{"formula": "Si–I pair (neutral atoms, isolated)", "case": "Si → I (at rest), vs. E_lab, classical scattering on the repulsive part of V(r), lowest state found", "xc": "scalar-relativistic r²SCAN", "remark": "not checked against measurements", "nuclear stopping cross section (at 122 eV) [eV Å²]": 159, "nuclear stopping cross section (at 366 eV) [eV Å²]": 274, "nuclear stopping cross section (at 1221 eV) [eV Å²]": 463, "nuclear stopping cross section (at 3664 eV) [eV Å²]": 655}
{"formula": "Se–Lu pair (neutral atoms, isolated)", "case": "collision: head-on, energy: CM frame, electronic state: lowest found", "xc": "scalar-relativistic PBE0", "remark": "not checked against measurements", "distance of closest approach (at 1 eV) [Å]": 1.834, "distance of closest approach (at 3 eV) [Å]": 1.773, "distance of closest approach (at 10 eV) [Å]": 1.631, "distance of closest approach (at 30 eV) [Å]": 1.419, "distance of closest approach (at 100 eV) [Å]": 1.142, "distance of closest approach (at 300 eV) [Å]": 0.901}
{"formula": "amorphous Al2O3 with 7.2 OH per nm²", "case": "H2 adsorbed on a full inhibitor layer of methanesulfonic acid (bound by MeSO3H + OH* → CH3SO3* + H2O; 3.6 per nm²), 1.11 nm² cell", "xc": "transition-state theory on ωB97M-V//r²SCAN+rVV10", "remark": "r2SCAN+rVV10 missed its lab check on layers' densities and losses; one patch of a glass that a learned potential made; the reference surface relaxed to a lower form; the slab has a lower form", "log10 of the rate constant of molecular desorption in s⁻¹ (150 °C)": 12.9, "log10 of the rate constant of molecular desorption in s⁻¹ (250 °C)": 12.9, "log10 of the rate constant of molecular desorption in s⁻¹ (350 °C)": 12.8, "log10 of the rate constant of molecular desorption in s⁻¹ (450 °C)": 12.8}
{"formula": "bond scission of adsorbed CH2CHCCH that gives CHCHCCH* and H* on molybdenum (110)", "xc": "rev-vdW-DF2", "remark": "this method missed its lab check", "activation barrier from the adsorbed reactant [eV]": 0.51, "energy of the transition state relative to the gas-phase reactant [eV]": -4.40}
{"formula": "unsupported 5-cation-layer (111) slab cleaved from ferroelectric o-ZrO2 (Pca21)", "case": "polar axis c, in-plane lattice relaxed, with areas as cut, with 1 × (OH⁻ added on the positive face and H⁺ added on the negative face) per 46 Å² cell", "xc": "r²SCAN+rVV10", "remark": "not checked against measurements", "mean bond length of O bound to 2 cations (at the polarization's negative face) [Å]": 1.99, "mean Bader charge of O bound to 2 cations (at the polarization's negative face) [e]": -1.27, "mean bond length of O bound to 3 cations (at the polarization's negative face) [Å]": 2.14, "mean Bader charge of O bound to 3 cations (at the polarization's negative face) [e]": -1.33, "mean bond length of O bound to 4 cations (at the polarization's negative face) [Å]": 2.18, "mean Bader charge of O bound to 4 cations (at the polarization's negative face) [e]": -1.34}
{"formula": "orthorhombic La2Rh3Si5", "sg": "Ibam", "case": "r²SCAN geometry, c < a < b setting", "xc": "DFT (PBEsol)", "product ρλ of resistivity and mean free path (constant mean free path, along a) [×10⁻¹⁶ Ω m²]": 33.7, "product ρλ of resistivity and mean free path (constant mean free path, along b) [×10⁻¹⁶ Ω m²]": 24.0, "product ρλ of resistivity and mean free path (constant mean free path, along c) [×10⁻¹⁶ Ω m²]": 18.8, "product ρλ of resistivity and mean free path (constant mean free path, from the conductivity's mean over directions) [×10⁻¹⁶ Ω m²]": 24.1}
{"formula": "NiAl", "sg": "Pm-3m", "case": "step along [1-10] on the (110) surface, unreconstructed, one layer high, from the vicinal (5 5 -1) surface with terraces 14.3 Å wide, lowest-energy edge termination in PBEsol at midway chemical potentials, whose least coordinated atom is Al with 7 neighbours, with 0.5 more Al atoms per period than the crystal and its terraces would have", "xc": "DFT (PBEsol)", "lowering of the step energy by relaxation (per period) [meV]": 44, "number of missing neighbours per period (within 2.98 Å, beyond the terraces')": 4, "step period [Å]": 4.05, "step height [Å]": 2.02}
{"formula": "bond scission of adsorbed SiI3CH3 that gives SiI2CH3* and I* on copper (111)", "xc": "RPBE//rev-vdW-DF2", "energy of the transition state relative to the gas-phase reactant [eV]": 0.82}
{"formula": "Ar–Pt pair (neutral atoms, isolated)", "case": "Pt → Ar (at rest), vs. E_lab, classical scattering on the repulsive part of V(r), lowest state found", "xc": "scalar-relativistic r²SCAN", "remark": "not checked against measurements", "nuclear stopping cross section (at 588 eV) [eV Å²]": 695, "nuclear stopping cross section (at 1765 eV) [eV Å²]": 1320, "nuclear stopping cross section (at 5883 eV) [eV Å²]": 2440, "nuclear stopping cross section (at 17650 eV) [eV Å²]": 3790}
{"formula": "the gas-phase reaction WOI2 → WOI + I", "xc": "a collision-limit estimate on ωB97M(2)//PBE0-D3(BJ) with Lindemann falloff", "remark": "not checked against measurements", "log10 of an upper bound on the rate constant in s⁻¹ (300 °C, in 100 Pa of N2)": -16.5}
{"formula": "hexagonal Zr5Pb3Te", "sg": "P63/mcm", "case": "r2SCAN lattice parameters and atomic positions", "xc": "LAK + Boltzmann transport with a constant mean free path", "remark": "the same calculation in r2SCAN missed its lab check", "apparent carrier density from the size of the mean Hall coefficient at 295 K [×10²² cm⁻³]": 0.986, "Hall mobility at 295 K per nm of mean free path [cm²/(V s)]": 1.43}
{"formula": "Mo_Sc defect in the topmost plane of the Sc-terminated (010) surface of ScSi", "case": "axes c < a < b", "xc": "RPBE on rescaled rev-vdW-DF2 geometries", "remark": "the same calculation in rev-vdW-DF2 missed its lab check on pure metals", "substitution energy (Mo taken from solid Mo, Sc returned to solid Sc) [eV]": 1.68}
{"formula": "amorphous hydrogenated silicon nitride (SiN:H) with 20 atomic percent hydrogen (simulation cell Si44N62H26)", "case": "reaction Si-N + CH3OH → Si-OCH3 + H-N of one molecule with one Si-N bond, for one 1.76 Å Si–N linkage taken as typical, its target Si having 4 bonds to N and its leaving N bridging 3 Si at 120° and 122° to the linkage, with the molecule at the site before reaction", "xc": "r²SCAN+rVV10", "remark": "the glass is a bond-switching model; other bonds change too", "distance from the attacked Si to the leaving N [Å]": 1.76, "distance from the attacked Si to the molecule's O [Å]": 5.35, "distance from the molecule's O to the transferred H [Å]": 0.98, "distance from the leaving N to the transferred H [Å]": 4.34}
{"formula": "CH3C(CH3)O adsorbed on N/Ti-terminated TiN(100)", "xc": "optB88-vdW//rev-vdW-DF2", "remark": "the same calculation in rev-vdW-DF2 missed its lab check", "adsorption energy (negative if bound) [eV]": -1.14, "formation energy (against CH4(g), H2O(g) and H2(g)) [eV]": 1.67}
{"formula": "low-density non-crystalline InGaZnO4 (mass density 4.75 g/cm³)", "case": "Zn atom (bonded to 4 O; to 3 O without the defect; 2.43 Å from the defect) at interstitial H (charge +1; as a hydroxyl; nearest metals Zn at 2.4 Å, In at 2.5 Å, Zn at 2.6 Å, Ga at 3.3 Å and Ga at 3.7 Å)", "xc": "LAK on r²SCAN geometries", "remark": "such values missed their lab check; a learned potential made the glass; the sign means little, as η is near 1", "quadrupole coupling C_Q of ⁶⁷Zn [MHz]": -24.5}
{"formula": "(001) silicon with HfO2 over an interlayer of SiO2", "case": "Si atom (bonded to 3 O at 1.63 to 1.65 Å and 1 Si at 2.41 Å; 1.4 Å from the defect's centre; 1.4 Å into the amorphous SiO2 from the SiO2/HfO2 interface nearest the channel's upper face) at an O vacancy (charge 0; 2.7 Å into the amorphous SiO2 from the SiO2/HfO2 interface nearest the channel's upper face) in a stack", "xc": "r²SCAN ΔSCF on HSE06 geometries", "remark": "atoms' shifts narrowly missed their lab check; one small model of the interface; the frozen core made Si's shifts 12% too large in test molecules; includes this model's interface dipole", "core-level Si 2p binding-energy shift (relative to the mean line inside the Si without the defect) [eV]": 2.87}
{"formula": "Li atom inserted into amorphous La2O3", "case": "net charge +1, mean of the cells", "xc": "r2SCAN meta-GGA", "remark": "not checked against measurements; a learned potential made the glass", "barrier to migrate 10 Å from its lowest site [eV]": 1.76}
{"formula": "pyridine adsorbed on bare RuAl(110)", "case": "molecularly adsorbed at 1.00 per nm²", "xc": "rev-vdW-DF2", "shortest bond from adsorbate C to surface Ru [Å]": 2.19}
{"formula": "SiMe3Cl adsorbed on bare β-Mo2N(001)", "case": "molecularly adsorbed at 0.69 per nm²", "xc": "r²SCAN+rVV10", "remark": "the surface is metastable, as it has a lower form; at best metastable, as a reacted form is lower in r2SCAN+rVV10", "shortest bond from adsorbate Cl to surface Mo [Å]": 2.67, "largest change in Si-Cl bond length on adsorption [Å]": 0.046, "largest change in C-H bond length on adsorption [Å]": 0.012}
{"formula": "aqueous-phase reaction between HOCl and SiH2(GeH3)2 forming HCl and SiH2(GeH3)(OGeH3)", "case": "un-ionized molecules at 1 M in pure water, without explicit solvation", "xc": "ωB97M-V/SMD//B3LYP-D4", "remark": "checked against only a few measurements", "Gibbs energy of reaction at 25 °C [kJ/mol]": -333.4, "electronic energy of reaction [kJ/mol]": -336.7}
{"formula": "the gas-phase dissociative electron attachment e⁻ + Mg(NH2)(OtBu) → Mg(OtBu) + NH2⁻", "xc": "B2GP-PLYP-D3(BJ)//ωB97X-D3(BJ)", "remark": "not checked against measurements", "thermochemical threshold energy at 0 K [eV]": 2.85}
{"formula": "hydroxylated (101) surface of α-cristobalite SiO2 with 4.9 single silanol groups nm⁻²", "case": "etch step (*O)3Si(OH) + SF4(g) → (*O)3SiF + SF3(OH)(g) (SF4 replacing OH), cell area 1.63 nm²", "xc": "rev-vdW-DF2//r²SCAN+rVV10", "remark": "not checked against measurements", "adsorption energy before reaction (negative if bound) [eV]": -0.38, "reaction energy (from the separated reactants to the separated products) [eV]": -0.49, "reaction energy (from the separated reactants to the separated products, at the best site found) [eV]": -0.59, "reaction energy (from the separated reactants to the adsorbed products, before desorption) [eV]": -0.44, "desorption energy of the gaseous product [eV]": -0.05}
{"formula": "InP (F-43m) with Mg on 6.25% of the In sites (1.2×10²¹ cm⁻³)", "case": "periodic array of neutral dopants, at the undoped r2SCAN+rVV10 lattice, no spin-orbit coupling", "xc": "TASK on r²SCAN geometries", "remark": "not checked against measurements", "Fermi level below the valence band edge (undoped host with as many holes in jellium) [eV]": 0.283}
{"formula": "non-crystalline In–Ga–Zn oxide with [In]:[Ga]:[Zn] = 5:1:6", "case": "Zn atom (bonded to 4 O; 2.77 Å from the defect) at interstitial H (charge +1; as a hydroxyl; nearest metals Zn at 2.6 Å, Ga at 2.7 Å, Zn at 2.8 Å, Zn at 2.8 Å and In at 2.9 Å)", "xc": "r2SCAN meta-GGA", "remark": "not checked against measurements; a learned potential made the glass; without the cell's charged background, about 0.2 eV higher per unit of positive charge; with the core hole its sign may differ", "initial-state Zn 1s binding-energy shift (relative to its element's mean in the defect-free film) [eV]": 0.34, "initial-state Zn 1s binding-energy shift (relative to the same atom without the defect) [eV]": 0.02}